First-principles data

Task: estimate the MACE-MPA-0 (machine-learned potential) result for InBiTa₂O₈ [P1̄].
Answer: min. optical phonon freq. at Γ (imag. as negative) 50.24 cm⁻¹

Q: What does DFT (PBEsol) give for Bi₂GeO₅ [Cmc2₁] (biaxially strained by +1.5% in the (100) plane)?
A: The min. optical phonon freq. at Γ (imag. as negative) is 60.68 cm⁻¹, the mean electronic dielectric constant ε∞ is 5.391 and the n_avg (long-wavelength limit, mean over directions) is 2.322.

Q: What does DFT (PBEsol) give for TiWAl [Cmcm]?
A: The volume per atom is 15.4 Å³ per atom.

Task: estimate the AM05+SOC result for CsCl-type rhodium aluminide (biaxially strained by +1% in the (111) plane).
Answer: density of electronic states g(E) within roughly 0.2 eV on either side of the Fermi level 0.309 states/eV per atom and mean magnitude of the group velocity on the Fermi surface 5.228 10⁵ m/s

Task: estimate the PET-OMat-S (machine-learned potential) result for ScFeGa₅ [P4/mmm] (remark: without LO-TO splitting).
Answer: top zone-centre optical mode 284 cm⁻¹

Q: What does DFT (PBEsol) give for Mg₂RuInGa₂ [C2/m]?
A: The density of electronic states g(E) within roughly 0.4 eV on either side of the Fermi level is 0.418 states/eV per atom, the modulus of rigidity (Hill average) is 49.26 GPa, the modulus of elasticity (Hill average) is 125.3 GPa, the max. Γ phonon freq. (computed cell) is 295.6 cm⁻¹, the VRH Poisson's ratio is 0.272 and the longitudinal acoustic velocity (polycrystalline average) is 5.000 km/s.

Task: estimate the rVV10 result for cyclohexaselenium (selenium) (at 8 gigapascals).
Answer: min. optical phonon freq. at Γ (imag. as negative) 99.89 cm⁻¹

Task: estimate the vdW-DF-cx result for MgCu2SnTe3Se [Cm] (remark: doubtful: the gap is so narrow that the bands may be crossed or inverted).
Answer: calculated minimum vertical band gap 0.080 eV

Q: What does r2SCAN meta-GGA give for LiCu₂VS₃Se [Cm] (remark: doubtful)?
A: The harmonic mean of the directional hole effective masses is 0.812 m_0.

Task: estimate the r²SCAN+SOC result for Ba₂AuIn₃ [Cm].
Answer: density of electronic states g(E) within roughly 0.2 eV on either side of the Fermi level 0.642 states/eV per atom

Task: estimate the r²SCAN+D3(BJ) result for 1T-tantalum diselenide (uniaxial strain ε = +0.8% along [112̄0]).
Answer: min. optical phonon freq. at Γ (imag. as negative) 152.6 cm⁻¹

Task: estimate the HSE06 hybrid DFT result for CdInGaSe2Te2 [C2] (at 4 GPa).
Answer: volume per atom 28.2 Å³ per atom

Q: What does SCAN give for ordered CsMg₀.₅Cd₀.₅As₀.₅P₀.₅ [I2₁2₁2₁] (remark: doubtful: it includes the strain energy of another functional's geometry)?
A: The enthalpy of mixing ΔH_mix from the P4̄m2 end members Cs₂MgCdP₂ and Cs₂MgCdAs₂ is 1.900 meV per atom.

Q: What does SG4 give for CsIF [I4/mmm]?
A: The electron effective mass m* is 0.92 m_0.

Q: What does HSE06 hybrid DFT give for 2H-elemental silver ([112̄0], [0001] shear strain component = +2.25%) (remark: without LO-TO splitting)?
A: The top zone-centre optical mode is 162 cm⁻¹.

Task: estimate the DFT (PBEsol) result for ordered Cd₀.₆Mg₀.₄S₀.₆Se₀.₄ [R3m].
Answer: ΔHf -0.87 eV atom⁻¹

Task: estimate the DFT (PBEsol) result for Ga₃BN₂P₂ [P4̄m2].
Answer: volume per atom 13.3 Å³ per atom

Task: estimate the DFT-LDA result for ordered In₀.₂₅Al₀.₇₅P₀.₅Sb₀.₅ [Cmm2].
Answer: electron effective mass m* 0.15 m_0

Task: estimate the MACE-MPA-0 (machine-learned potential) result for VRu₂ [Immm] (in the VNi₂ lattice) (remark: without LO-TO splitting).
Answer: top zone-centre optical mode 329 cm⁻¹

Task: estimate the DFT (PBEsol) result for ordered AlP₀.₂As₀.₈ [I4̄] (remark: doubtful).
Answer: electron effective mass m* 0.31 m_0

Task: estimate the BLYP result for Sr₂ZnO₂Cl₂ [I4/mmm].
Answer: volume per atom 19.8 Å³ per atom

Q: What does DFT-LDA give for beta-lead(IV) oxide (biaxially strained by -2.4% in the (100) plane)?
A: The min. optical phonon freq. at Γ (imag. as negative) is 86.79 cm⁻¹.

Task: estimate the r²SCAN+D3(BJ)-ATM result for AuAg2 [C2/m] (-2.25% biaxial strain in the (001) plane).
Answer: volume per atom 16.9 Å³ per atom

Task: estimate the vdW-DF2 result for Na₂ZnSnSeTe₃ [Cm].
Answer: ΔHf -0.61 eV atom⁻¹